r2SCAN+SOC gives the (11-20) facet of Ta3W2Mo in P3m1 (film thickness 6.8 Å) a WF of 4.83 eV.

PBEsol gives a (010)-oriented film of Co2Ge3 (~10 Å thick, outermost Ge replaced by Si) a WF of 4.64 eV.

vdW-DF-C09 predicts that the (001) facet of MnPd4 in I4/m (film thickness 7.8 Å) (remark: not the ground state; doubtful) has a WF of 4.92 eV.

PBEsol gives a (110) film of La2AlSi (about 10 Å thick (on the ordered crystal's own axes), with Y for the outermost La) a WF of 3.13 eV.

LDA gives the (010) facet of Sr2AgAl in P2_1/m (film thickness 9.3 Å) a WF of 2.24 eV.

vdW-DF-cx predicts that the (100) surface of LaNi2SnP in P4/nmm (6.4 Å film) has a WF of 3.31 eV.

HSE06 gives the (100) facet of Ni2HfGe2 in P4/nmm (film thickness 5.6 Å) a WF of 4.35 eV.

PBEsol predicts that the (100) facet of HfNiSi2 in P4/nmm (film thickness 7.3 Å) has a WF of 4.33 eV.